Calculations on Si–Si bond oxidation by H2O2 in the presence of NH3 in water (SiH(SiH3)F-SiH3 cluster model of Si) (microsolvated by 3 additional waters, 1 M etchant with its components preassociated, oxidation via a stepwise route) with ωB97M-V/C-PCM//B3LYP-D4 (remark: this method missed its lab check) yield a G(reactant complex) − G(separated reactants) at 25 °C of 20.1 kJ/mol, a ΔG(separated reactants → intermediate adduct) at 25 °C of 7.8 kJ/mol, a relative free energy ΔG of transition state 2 (2 H transfers accompanying Si–O formation and rupture of Si–Si and O–O) at 25 °C with the separated reactants taken as zero of 41.7 kJ/mol and a relative Gibbs energy of the post-reaction complex (25 °C, separated reactants as zero) of -516.4 kJ/mol.
Calculations on solution-phase oxidation of the Si-Si linkage of SiH3-SiH3 (a molecular cluster representing silicon) by H2O2 in water (reactants plus 6 explicit H2O, etchant conc. 1 M, multistep oxidative route) with PBE0-D3(BJ)/SMD//B3LYP-D4 (remark: this method missed its lab check) yield a G(reactant complex) − G(separated reactants) at 25 °C of 30.5 kJ/mol, a relative Gibbs free energy of TS1 (Si-O bond forming and 2 H transfers, 25 °C, separated reactants set to zero) of 97.0 kJ/mol, a ΔG(separated reactants → intermediate adduct) at 25 °C of 86.6 kJ/mol, a relative free energy ΔG of transition state 2 (2 H transfers accompanying Si–O formation and rupture of Si–Si and O–O) at 25 °C with the separated reactants taken as zero of 111.9 kJ/mol and a relative Gibbs energy of the post-reaction complex (25 °C, separated reactants as zero) of -446.0 kJ/mol.
Calculations on the aqueous cleavage of the Si-N bond of Si(CH3)(NH2)2-NHSiH3 (a cluster model of SiCN) by HF with H3PO4 (3 further explicit waters, etchant at 1 mol/L, its parts already together, associative path) with PBE0-D3(BJ)/SMD//B3LYP-D4 (remark: this method missed its lab check) yield a G(reactant complex) − G(separated reactants) at 25 °C of -29.9 kJ/mol, a ΔG of TS1 for Si-F bond formation at 25 °C with respect to the separate reactants of -9.9 kJ/mol, a relative free energy ΔG of the adduct IM1 at 25 °C (separated reactants taken as zero) of -68.2 kJ/mol, a G(INT2, adduct) − G(separated reactants) at 25 °C of -40.0 kJ/mol, a Gibbs free energy change from the separate reactants to transition state 3 (forming the Si–O bond and transferring H) at 25 °C of -24.5 kJ/mol and a G(INT3, adduct) − G(separated reactants) at 25 °C of -89.3 kJ/mol.
Calculations on the aqueous cleavage of the Si-Ge bond of SiH2-Ge on an edge of a ten-atom cage cut from silicon and capped with H, as on a (100) face, with Si elsewhere (a cluster model of SiGe) by water (pure water, 3 explicit water molecules added, direct reaction, no adduct formed) with ωB97M-V/SMD//B3LYP-D4 (remark: this method missed its lab check) yield a G(reactant complex) − G(separated reactants) at 25 °C of 18.9 kJ/mol, a Gibbs energy of the first transition state relative to the separated reactants (Si-O forms, Si-Ge breaks and 2 H transfers, 25 °C) of 95.9 kJ/mol, a free energy at 25 °C of the bond-cleaved intermediate with a new group on the centre, relative to the isolated reactants of 85.5 kJ/mol, a Gibbs free energy change from the isolated reactants to the second transition state (involving 2 H transfers) at 25 °C of 97.5 kJ/mol and a relative Gibbs energy of the post-reaction complex (25 °C, separated reactants as zero) of -12.0 kJ/mol.